At the DFT (PBEsol) level, Sn₄PbSe₅S (No. 12) shows a formation energy of -0.40 eV per atom.
At the PET-MAD-S 1.6 (machine-learned potential) level, Cs₂TlSb (No. 44) shows a lowest optical phonon at the zone centre (negative if imaginary) of 36.81 cm⁻¹.
According to OFR2, TiAu2 (P4/nmm) has a density of states within about 0.4 eV of the Fermi level of 0.485 states/eV per atom.
At the DFT (r2SCAN) level, Nb replacing Se (Nb_Se) in magnesium selenate (No. 82) (1 out of 8) shows a net spin moment of the cell of 1 μB and a largest spin moment on one atom of 0.238 μB.
At the hybrid DFT (HSE06) level, Sc₃Au₄ (No. 139) shows a volume of 19.5 Å³ per atom.
At the hybrid DFT (HSE06) level, a (001)-oriented surface of YFeF₆ (No. 225) (8.2 Å thick) shows a theoretical band gap of 4.94 eV.
At the DFT-LDA level, a (110)-oriented surface of CrIrGa₂ (No. 225) (8.5 Å thick) (remark: doubtful: it includes the strain energy of another functional's geometry) shows a surface energy of 1.68 J/m².
According to hybrid DFT (HSE06), Co substituting for Pd in Heusler TiPd2Sn (Fm-3m) (1 in 16) (remark: doubtful: it includes the strain energy of another functional's geometry) has a substitution energy of 1.59 eV.
At the BLYP level, a (11-20)-oriented surface of Ni₃Si₄ (No. 166) (9.0 Å thick) shows a work function of 4.35 eV.
According to DFT-LDA, a (110)-oriented surface of Mg₂NbPd₃ (No. 123) (4.1 Å thick) has a density of states within about 0.2 eV of the Fermi level of 0.805 states/eV per atom.
At the MS-B86bl level, Sb replacing Sn (Sb_Sn) (site 1 of 3) in Sn₃Ge₁₃ (No. 8) (1 out of 6) (remark: doubtful: it includes the strain energy of another functional's geometry) shows a substitution energy of 0.14 eV.
According to hybrid DFT (HSE06), Hf₅Ta₂C₇ (No. 12) has a density of states within about 0.4 eV of the Fermi level of 0.175 states/eV per atom.